DFT results

r²SCAN+rVV10 run on vitreous In2O3, reaction In-O + CH3OH → In-OCH3 + H-O of one molecule with one In-O bond, at one 2.24 Å bond picked for a low transition state, with the attacked In bonded to 5 O, and the leaving O to 4 In at angles of 97°, 101° and 135° to the bond, in the product (remark: a learned potential made the glass; other bonds change too; the molecule falls apart with no barrier) finished: In–O distance for the scissile bond (attacked to departing atom) = 3.47 Å, distance from the molecule-derived O to the attacked In site = 2.16 Å, distance between the O of the molecule and the transferred H = 1.51 Å, internuclear distance r from the migrating H to the leaving-group O = 1.01 Å